First-principles data

Calculations on Cr3Si-type Mo₃Pt with HSE06 yield a calculated electronic band gap of 0.0 eV. Experimentally, it has a band gap of 0 eV (A15, a metal, no gap). With HSE06, we obtain for VAu (space group P21/m) a calculated electronic band gap of 0.0 eV. With PBEsol, we obtain for MnZnCo₂Se₄ (manganese zinc cobalt selenide) (space group P4̄2m) (remark: doubtful) a DOS within ~0.4 eV of E_F of 0.681 states/eV per atom, a spin polarisation near the Fermi level of -52.16 %, a shear modulus (VRH average) of 20.20 GPa, a Hill-averaged Young's modulus of 52.31 GPa, a highest Γ-point phonon frequency of the simulation cell of 301.4 cm^-1 and a maximum site-projected spin moment of 2.197 μB. Calculations on GaAlP₂ (gallium aluminum phosphide) (space group Pmm2) with r2SCAN yield a minimum optical phonon frequency ω_min at the Γ point (imaginary modes negative) of 83.39 cm^-1, a mean electronic dielectric constant ε_∞ of 8.288 and a polarization-averaged long-wavelength refractive index of 2.879. With vdW-DF2, we obtain for NaSr2TlCl6 (space group R3) an electron effective mass m* of 1.08 m_0. Calculations on Nb₂CrMn intermetallic (space group Fm3̄m) with r2SCAN yield a mass per unit volume of 8.437 g/cc, a ⟨d_NN⟩ of 2.655 Å, a length of lattice vector a of 6.131 Å and an average of the 8 shortest interatomic distances from the Mn site of 2.655 Å. Calculations on SrAgSb (strontium silver antimonide) (space group P6̄m2) with LDA yield a DOS within ~0.2 eV of E_F of 0.243 states/eV per atom, a ⟨v_F⟩ of 3.992 10⁵ m/s, a shear modulus (VRH average) of 28.74 GPa, a Hill-averaged Young's modulus of 73.45 GPa, a second-order elastic constant C11 of 127.8 GPa and a second-order elastic constant C12 of 61.23 GPa. With PET-OMat-S (machine-learned potential), we obtain for LaScCS (space group R3m) (remark: without LO-TO splitting) a top zone-centre optical mode of 460 cm^-1. With PBEsol, we obtain for ScPtPdIn intermetallic (space group F4̄3m) (-1.2% biaxial strain in the (111) plane) a volume of 17 Å^3/atom. Calculations on AuCuF₆ (gold copper fluoride) (space group R3̄) with PBEsol yield a minimum optical phonon frequency ω_min at the Γ point (imaginary modes negative) of 71.39 cm^-1. With PBEsol, we obtain for Mo₂RuNi intermetallic (space group P4/mmm) (remark: without LO-TO splitting) a top zone-centre optical mode of 240 cm^-1. With WC, we obtain for Ti₄RhAu intermetallic (space group P4/mmm) an enthalpy of formation of -0.5 eV per atom. With r2SCAN, we obtain for WMoO₆ (tungsten molybdenum oxide) (space group R3m) an electron effective mass m* of 0.88 m_0. Calculations on Ni₅AuSn₆ intermetallic (space group R3̄) (-1.5% biaxial strain in the (0001) plane) with OFR2 yield a calculated electronic band gap of 0.0 eV. With LDA, we obtain for ZrTiCSe (space group R3m) an enthalpy of formation of -1.3 eV per atom. Calculations on TeO3 (space group R-3c) (-1.6% biaxial strain in the (10-10) plane) with PBEsol yield an E_strain of 5.090 meV per atom and a mean biaxial stress (tension positive) of -4.412 GPa.